Calculated properties

With r2SCAN-D4//ωB97X-D3(BJ), we obtain for the gas-phase ligand exchange Si(CH3)(OCH3)3 + Al(CH3)3 → Si(CH3)2(OCH3)2 + Al(CH3O)(CH3)2 (remark: not checked against measurements) an activation enthalpy at 298 K (from separated reactants, singlet path) of 20.1 kJ/mol.